{"formula": "Al diffusion along the coincidence interface of Cu(111) with Ta-terminated WC-type TaN(0001)", "case": "4:3 coincidence cell, rotation angle 30°, TaN strained by -0.6% and -0.6%", "xc": "RPBE", "remark": "the same calculation in r2SCAN missed its lab check; an idealized interface", "Em of the substitutional Al–Cu vacancy pair along [-101] [eV]": 0.53, "Em of the substitutional Al–Cu vacancy pair along [1-21] [eV]": 0.53}
{"formula": "Al diffusion along the Σ17 (410)[001] symmetric tilt grain boundary in fcc Cu", "xc": "RPBE", "remark": "the same calculation in r2SCAN missed its lab check; may depend on the cell's width", "Em of the substitutional Al–Cu vacancy pair along [1-40] [eV]": 0.78, "activation energy for migration of the Al interstitial or interstitialcy along [1-40] [eV]": 1.06}